Computed values

According to PBEsol on r2SCAN geometries, the model's only Ta atom bonded to five N in the electrode in a stack of amorphous Al2O3 capacitor with TaN(001) electrodes (remark: atoms' shifts narrowly missed their lab check; one small model of the interface; the stack has a lower, rebuilt form) has an initial-state Ta 4f binding-energy shift (relative to the mean line inside the electrode) of -0.47 eV.